Calculated properties

Within B3LYP-D4/C-PCM, the fourth transition state in the aqueous cleavage of the Si-O bond of SiH-O at a corner of the cage Si4O6, whose other corners bear H (a cluster model of hydrogen silsesquioxane) by water (helped by H3PO4) (3 further explicit waters, etchant at 1 mol/L, associative path; at this point: Si-O breaks and 3 H transfers) is found to have a silicon–oxygen separation along the bond to the leaving group of 2.092 Å and an imaginary frequency magnitude of 654 1/cm.

the third intermediate in the aqueous cleavage of the Si-O bond of Si(OSiH3)2(OCH3)-OSiH3 (a cluster model of SiO2) by water (3 further explicit waters, in pure water, associative path; at this point: adduct) was studied in B3LYP-D4/C-PCM, where its silicon–oxygen separation along the bond to the leaving group equals 1.709 Å.

Within B3LYP-D4/C-PCM, the first intermediate in the aqueous cleavage of the Si-O bond of SiF-O at a corner of the cage Si4O6, whose other corners bear H (a cluster model of SiO2) by acid hydrolysis with H3O⁺ (3 further explicit waters, etchant at 1 mol/L, associative path; at this point: adduct) is found to have a silicon–oxygen separation along the bond to the leaving group of 1.671 Å.

Within ωB97X-D3(BJ), the gas-phase reaction SiCl(CH3)3 + Si(OH)(OSiH3)3 → Si(OH)(CH3)3 + SiCl(OSiH3)3 (second reactant: a molecular model of a lone silanol; surface modeled: silica) is found to have a r(Si–O) for the bond formed in the first product of 1.66 Å, a Mayer bond order between the newly bonded Si and O atoms in the first product of 1.19, a Hirshfeld stockholder charge on the first product's silicon atom of 0.44 e, a r(Si–Cl) for the bond formed in the second product of 2.06 Å, a BO_Mayer(Si–Cl) of the new bond in product 2 of 1.12 and a Hirshfeld atomic charge of silicon at the reaction centre in the second product of 0.57 e.